Task: estimate the r2SCAN meta-GGA result for Sr3RhPd (P2_1/c, #14).
Answer: Sr 4d contribution to N(EF) in states per eV per Sr atom 0.36, Rh 4d contribution to N(EF) in states per eV per Rh atom 0.51 and Pd 4d contribution to N(EF) in states per eV per Pd atom 0.087

Q: What does r2SCAN meta-GGA give for La3Pd3In2Sn (Amm2, #38)?
A: The Sn 5p contribution to N(EF) in states per eV per Sn atom is 0.53.

Q: What does r2SCAN meta-GGA give for Ru2Rh9Pt (P4/mmm, #123)?
A: The Ru 4d contribution to N(EF) in states per eV per Ru atom is 1.33, the Rh 4d contribution to N(EF) in states per eV per Rh atom is 1.03 and the Pt 5d contribution to N(EF) in states per eV per Pt atom is 0.73.

Task: estimate the r2SCAN meta-GGA result for SrCu2GeSi (I4mm, #107).
Answer: Sr 4d contribution to N(EF) in states per eV per Sr atom 0.29, Cu 3d contribution to N(EF) in states per eV per Cu atom 0.12, Ge 4s contribution to N(EF) in states per eV per Ge atom 0.036, Ge 4p contribution to N(EF) in states per eV per Ge atom 0.42 and Si 3p contribution to N(EF) in states per eV per Si atom 0.37

Task: estimate the r2SCAN meta-GGA result for Ca5ZnPb3 (P6_3/mcm, #193).
Answer: Ca 3d contribution to N(EF) in states per eV per Ca atom 0.53, Zn 3d contribution to N(EF) in states per eV per Zn atom 0.009, Pb 6s contribution to N(EF) in states per eV per Pb atom 0.012 and Pb 6p contribution to N(EF) in states per eV per Pb atom 1.08

Q: What does r2SCAN+rVV10 give for ScI2 (P6_3mc, #186)?
A: The Sc 3d contribution to N(EF) in states per eV per Sc atom is 2.01 and the I 5p contribution to N(EF) in states per eV per I atom is 0.077.

Q: What does r2SCAN meta-GGA give for Ba2In7Sn (P-4m2, #115)?
A: The Ba 5d contribution to N(EF) in states per eV per Ba atom is 0.20, the In 5s contribution to N(EF) in states per eV per In atom is 0.047, the In 5p contribution to N(EF) in states per eV per In atom is 0.21, the Sn 5s contribution to N(EF) in states per eV per Sn atom is 0.091 and the Sn 5p contribution to N(EF) in states per eV per Sn atom is 0.26.

Task: estimate the r2SCAN meta-GGA result for CuTiVS4 (Pmma, #51).
Answer: Cu 3d contribution to N(EF) in states per eV per Cu atom 0.14, Ti 3d contribution to N(EF) in states per eV per Ti atom 0.26, V 3d contribution to N(EF) in states per eV per V atom 0.85 and S 3p contribution to N(EF) in states per eV per S atom 0.13

Q: What does r2SCAN meta-GGA give for Pt14AgSb (Cmmm, #65)?
A: The Pt 5d contribution to N(EF) in states per eV per Pt atom is 0.94, the Ag 4d contribution to N(EF) in states per eV per Ag atom is 0.11, the Sb 5s contribution to N(EF) in states per eV per Sb atom is 0.087 and the Sb 5p contribution to N(EF) in states per eV per Sb atom is 0.18.

Task: estimate the r2SCAN meta-GGA result for Y3Ni2Si3 (Cmcm).
Answer: Y 4d contribution to N(EF) in states per eV per Y atom 0.35, Ni 3d contribution to N(EF) in states per eV per Ni atom 0.33 and Si 3p contribution to N(EF) in states per eV per Si atom 0.19

Task: estimate the r2SCAN meta-GGA result for La2PdAu3As4 (P-4m2, #115).
Answer: La 5d contribution to N(EF) in states per eV per La atom 0.27, La 4f contribution to N(EF) in states per eV per La atom 0.11, Pd 4d contribution to N(EF) in states per eV per Pd atom 0.22, Au 5d contribution to N(EF) in states per eV per Au atom 0.12, As 4s contribution to N(EF) in states per eV per As atom 0.023 and As 4p contribution to N(EF) in states per eV per As atom 0.35

Task: estimate the r2SCAN meta-GGA result for YScPdZn (P4mm, #99).
Answer: Y 4d contribution to N(EF) in states per eV per Y atom 0.78, Sc 3d contribution to N(EF) in states per eV per Sc atom 0.78, Pd 4d contribution to N(EF) in states per eV per Pd atom 0.15 and Zn 3d contribution to N(EF) in states per eV per Zn atom 0.014

Q: What does r2SCAN meta-GGA give for Rb3Pd2O6 (R-3, #148)?
A: The Pd 4d contribution to N(EF) in states per eV per Pd atom is 0.40 and the O 2p contribution to N(EF) in states per eV per O atom is 0.32.

Q: What does r2SCAN meta-GGA give for ScRuIrAl (F-43m, #216)?
A: The Sc 3d contribution to N(EF) in states per eV per Sc atom is 0.42, the Ru 4d contribution to N(EF) in states per eV per Ru atom is 0.87, the Ir 5d contribution to N(EF) in states per eV per Ir atom is 0.38 and the Al 3p contribution to N(EF) in states per eV per Al atom is 0.41.

Q: What does r2SCAN meta-GGA give for CaAu6Ge2 (P4/mmm)?
A: The Ca 3d contribution to N(EF) in states per eV per Ca atom is 0.24, the Au 5d contribution to N(EF) in states per eV per Au atom is 0.093, the Ge 4s contribution to N(EF) in states per eV per Ge atom is 0.089 and the Ge 4p contribution to N(EF) in states per eV per Ge atom is 0.32.

Q: What does r2SCAN meta-GGA give for Y3Au7Si4 (C2/m, #12)?
A: The Y 4d contribution to N(EF) in states per eV per Y atom is 0.53, the Au 5d contribution to N(EF) in states per eV per Au atom is 0.079 and the Si 3p contribution to N(EF) in states per eV per Si atom is 0.26.

Q: What does r2SCAN meta-GGA give for Sc4Cu2AgGa (R-3m, #166)?
A: The Sc 3d contribution to N(EF) in states per eV per Sc atom is 0.88, the Cu 3d contribution to N(EF) in states per eV per Cu atom is 0.14, the Ag 4d contribution to N(EF) in states per eV per Ag atom is 0.052, the Ga 4s contribution to N(EF) in states per eV per Ga atom is 0.016 and the Ga 4p contribution to N(EF) in states per eV per Ga atom is 0.37.

Task: estimate the r2SCAN meta-GGA result for V2S3 (P2_1/c, #14).
Answer: V 3d contribution to N(EF) in states per eV per V atom 0.43 and S 3p contribution to N(EF) in states per eV per S atom 0.13

Q: What does r2SCAN meta-GGA give for Pt2Cu5Au2 (C2/m)?
A: The Pt 5d contribution to N(EF) in states per eV per Pt atom is 0.40, the Cu 3d contribution to N(EF) in states per eV per Cu atom is 0.15 and the Au 5d contribution to N(EF) in states per eV per Au atom is 0.12.

Q: What does r2SCAN meta-GGA give for La2Pt6GeB (I4mm)?
A: The La 5d contribution to N(EF) in states per eV per La atom is 0.53, the La 4f contribution to N(EF) in states per eV per La atom is 0.072, the Pt 5d contribution to N(EF) in states per eV per Pt atom is 0.22, the Ge 4s contribution to N(EF) in states per eV per Ge atom is 0.057, the Ge 4p contribution to N(EF) in states per eV per Ge atom is 0.32 and the B 2p contribution to N(EF) in states per eV per B atom is 0.28.

Task: estimate the r2SCAN meta-GGA result for YMg3Pt2 (C2/m).
Answer: Y 4d contribution to N(EF) in states per eV per Y atom 0.74 and Pt 5d contribution to N(EF) in states per eV per Pt atom 0.14

Q: What does r2SCAN meta-GGA give for La2RuPt3As4 (P-4m2, #115)?
A: The La 5d contribution to N(EF) in states per eV per La atom is 0.24, the La 4f contribution to N(EF) in states per eV per La atom is 0.045, the Ru 4d contribution to N(EF) in states per eV per Ru atom is 0.70, the Pt 5d contribution to N(EF) in states per eV per Pt atom is 0.17, the As 4s contribution to N(EF) in states per eV per As atom is 0.024 and the As 4p contribution to N(EF) in states per eV per As atom is 0.15.

Q: What does r2SCAN meta-GGA give for Y2Pt8B (Amm2, #38)?
A: The Y 4d contribution to N(EF) in states per eV per Y atom is 0.24, the Pt 5d contribution to N(EF) in states per eV per Pt atom is 0.35 and the B 2p contribution to N(EF) in states per eV per B atom is 0.23.

Q: What does r2SCAN meta-GGA give for YNiGe (Imm2)?
A: The Y 4d contribution to N(EF) in states per eV per Y atom is 0.39, the Ni 3d contribution to N(EF) in states per eV per Ni atom is 0.46, the Ge 4s contribution to N(EF) in states per eV per Ge atom is 0.014 and the Ge 4p contribution to N(EF) in states per eV per Ge atom is 0.31.

Q: What does r2SCAN meta-GGA give for Mg2NiRhP2 (Ibam, #72)?
A: The Ni 3d contribution to N(EF) in states per eV per Ni atom is 0.75, the Rh 4d contribution to N(EF) in states per eV per Rh atom is 0.76 and the P 3p contribution to N(EF) in states per eV per P atom is 0.48.

Task: estimate the r2SCAN+rVV10 result for FeRuS2 (P-4m2, #115).
Answer: Fe 3d contribution to N(EF) in states per eV per Fe atom 0.11, Ru 4d contribution to N(EF) in states per eV per Ru atom 0.12 and S 3p contribution to N(EF) in states per eV per S atom 0.036

Task: estimate the r2SCAN meta-GGA result for MgNiRuGe (F-43m, #216).
Answer: Ni 3d contribution to N(EF) in states per eV per Ni atom 0.59, Ru 4d contribution to N(EF) in states per eV per Ru atom 0.76, Ge 4s contribution to N(EF) in states per eV per Ge atom 0.021 and Ge 4p contribution to N(EF) in states per eV per Ge atom 0.26

Q: What does r2SCAN meta-GGA give for WFe2Pt9 (P4/mmm, #123)?
A: The W 5d contribution to N(EF) in states per eV per W atom is 1.57, the Fe 3d contribution to N(EF) in states per eV per Fe atom is 0.82 and the Pt 5d contribution to N(EF) in states per eV per Pt atom is 0.49.

Q: What does r2SCAN meta-GGA give for Mg6IrBi2 (P-62m, #189)?
A: The Ir 5d contribution to N(EF) in states per eV per Ir atom is 0.28, the Bi 6s contribution to N(EF) in states per eV per Bi atom is 0.012 and the Bi 6p contribution to N(EF) in states per eV per Bi atom is 0.91.

Q: What does r2SCAN meta-GGA give for Ti5Nb5Sb6 (Amm2)?
A: The Ti 3d contribution to N(EF) in states per eV per Ti atom is 0.77, the Nb 4d contribution to N(EF) in states per eV per Nb atom is 0.82, the Sb 5s contribution to N(EF) in states per eV per Sb atom is 0.011 and the Sb 5p contribution to N(EF) in states per eV per Sb atom is 0.078.

Q: What does r2SCAN+rVV10 give for Tc2Cl8F (C2/m, #12)?
A: The Tc 4d contribution to N(EF) in states per eV per Tc atom is 1.32, the Cl 3p contribution to N(EF) in states per eV per Cl atom is 0.52 and the F 2p contribution to N(EF) in states per eV per F atom is 0.023.

Q: What does r2SCAN meta-GGA give for FePt9Al2 (P4/mmm, #123)?
A: The Fe 3d contribution to N(EF) in states per eV per Fe atom is 0.26, the Pt 5d contribution to N(EF) in states per eV per Pt atom is 0.77 and the Al 3p contribution to N(EF) in states per eV per Al atom is 0.094.